DFT results

Cu₂SiS₂Te in Imm2 was studied in hybrid DFT (HSE06), where its calculated E_gap equals 1.6 eV.

Within WC, Hf₃RuC₂N₂ in R-3m is found to have a calculated E_gap of 0.0 eV.

Within r2SCANh, K₄BeAsP in R3m is found to have a calculated E_gap of 1.8 eV.

Within rMS-RPBEl, SnTe₂ in P6₃mc (+3% strain applied along the [0001] axis) is found to have a calculated E_gap of 0.0 eV.

Within HSE06+D3, CdI2-type SiS2 in P-3m1 (+4.5% shear strain between [0001] and [1-100]) is found to have a calculated E_gap of 2.2 eV.

Within hybrid DFT (HSE06), Y3Ni4Ge4 in Immm is found to have a calculated E_gap of 0.0 eV.

Within hybrid DFT (HSE06), Pt₄NiCuGa₂ in P4/mmm is found to have a calculated E_gap of 0.0 eV.

Within hybrid DFT (HSE06), Al2TaC2 in Immm is found to have a calculated E_gap of 0.0 eV.

Within DFT-PBEsol, Ag₂ScInS₄ in P222₁ is found to have a calculated E_gap of 1.2 eV.

Within PBE0, BaPdS₂ in Cmcm ((001) in-plane biaxial strain of -3%, no out-of-plane cell relaxation) is found to have a calculated E_gap of 2.2 eV.

HoKSe2 in R-3m was studied in HISS, where its calculated E_gap equals 3.0 eV.

Within PBEsol+D3, Au₂SnSb in P4/mmm (+1.6% strain along [110], no Poisson relaxation) is found to have a calculated E_gap of 0.0 eV.

Y₃Ni₄Sn₄ in Immm was studied in DFT-PBEsol, where its calculated E_gap equals 0.0 eV.

ZnGeS₃ in R-3 was studied in evGW0@r2SCAN, where its calculated E_gap equals 2.3 eV.

Within TPSSh, LiAgHgSnS3Te in P1 is found to have a calculated E_gap of 1.2 eV.

Within hybrid DFT (HSE06), Rb₂PbF₂I₄ in I4/mmm (fixed Cs₂PbF₂I₄ cell) is found to have a calculated E_gap of 1.3 eV.

Within rVV10, C₄H₈N₁₀O₈ in P-1 (pressurized to 6 GPa) is found to have a calculated E_gap of 2.3 eV.

Ta₆W₅Nb in Immm ((001) in-plane biaxial strain of -1.5%, no out-of-plane cell relaxation) was studied in DFT (r2SCAN), where its calculated E_gap equals 0.0 eV.

Within DFT (r2SCAN), TiTaNbN3 in P3m1 (at 3 GPa) is found to have a calculated E_gap of 0.0 eV.

Within DFT (r2SCAN), WMoRu5Ag in Amm2 (+2.4% biaxial strain in the (001) plane) is found to have a calculated E_gap of 0.0 eV.

Within PBEsol+DMFT, VSi₂C₃ in Cmc2₁ (ordering with Cmc21 symmetry, 44% of pairs unlike) is found to have a calculated E_gap of 0.0 eV.

COSe in R3m was studied in HSE06+D3, where its calculated E_gap equals 5.3 eV.

CsGeBiCl6 in P312 was studied in hybrid DFT (HSE06), where its calculated E_gap equals 4.0 eV.

Within hybrid DFT (HSE06), 1T-NbTe2 in P-3m1 is found to have a calculated E_gap of 0.0 eV. In the lab, NbTe2 (phase not stated) shows a band gap of 0 eV (metallic, no gap).

Ba₆SbP₅ in P31m was studied in hybrid DFT (HSE06), where its calculated E_gap equals 1.2 eV.

Within DFT-PBEsol, Cr2Pd3Ir3 in Fmmm is found to have a calculated E_gap of 0.0 eV.

YPt₂Sn in P6₃/mmc (+1.5% strain applied along the [1-100] axis) was studied in DFT (LDA), where its calculated E_gap equals 0.0 eV.

FeTi2Si2 in C2/m (-3% biaxial strain in the (001) plane, other dimensions held) was studied in AM05, where its calculated E_gap equals 0.0 eV.

SnPt3Se8 in P-3m1 was studied in DFT (LDA), where its calculated E_gap equals 0.0 eV.

Cs₂Ba₂STe₂ in C2/m was studied in DFT-PBEsol, where its calculated E_gap equals 2.1 eV.

Within hybrid DFT (HSE06), Ag₂CoSiTe₄ in I-42m ((001) in-plane biaxial strain of +2.4%, no out-of-plane cell relaxation) is found to have a calculated E_gap of 0.9 eV.

C₃₆H₂₂Br₃N₁₀ in P-1 (pressurized to 0.5 GPa) was studied in HSE06+D3(BJ) (remark: doubtful: the run may have ended in a false, metastable or unconverged electronic or spin state), where its calculated E_gap equals 0.0 eV.